formula	case	theory	remark	principal ²⁷Al hyperfine value (smallest in size) [MHz]	principal ²⁷Al hyperfine value (middle in size) [MHz]	principal ²⁷Al hyperfine value (largest in size) [MHz]
AlN (aluminum nitride)	Os on the Al site, charge -1, spin 1, about C3v symmetry, nucleus: Al with 4 N at 1.82 to 1.90 Å, 3.14 Å from the atom with the most spin, mean of 6 alike	HSE06	the isotropic part lacks core polarization	7.55	9.32	10.1